Task: estimate the r2SCAN result for Li₂CaSnS₄ (I4̄2m, tetragonal).
Answer: hydrostatic piezoelectric charge coefficient 0.0 pC/N, highest piezoelectric charge constant in shear 143.8 pC/N and maximum thickness-shear mode (TSM) coupling k² 33.6 %